Formula, System, Method, Remark, Result
electron-impact dissociative attachment of PbF2 gas forming PbF and F⁻, -, B2GP-PLYP-D3(BJ)//ωB97X-D3(BJ), not checked against measurements, thermochemical threshold energy at 0 K 1.07 eV
Σ65 (740)[001] symmetric tilt grain boundary in fcc Ir, -, PBEsol + Landauer transport, the same calculation in r2SCAN missed its lab check, specific resistance 0.538 fΩ m²; mean electron reflection probability 52.6 %; Landauer conductance per area 0.9785 ×10¹⁵ S/m²
a-Al2O3 surface covered with fluorine at 7.2 atoms/nm², "reaction F* + SiMe3(NMe2) → NMe2* + SiMe3F (SiMe3(NMe2) = (dimethylamino)trimethylsilane), 1.11 nm² surface unit cell", HSE06-D3(BJ)//r2SCAN+rVV10, not checked against measurements; one patch of a glass that a learned potential made; other bonds change too; the slab has a lower form, reaction energy (from the separated reactants to the adsorbed products) -0.44 eV; reaction energy (from the separated reactants to the separated products) 0.57 eV; desorption energy of the gaseous product 1.02 eV
reaction Ru(CH2CHCHCH2)(CO)3(g) + 4 (CH3)2NNH2(g) → Ru(s) + 4 CH3NCH2(g) + 4 HCN(g) + 3 CO(g) + 7 H2(g), -, ωB97M-V with measured sublimation enthalpies, this method missed its lab check, reaction enthalpy at 298 K 6.32 eV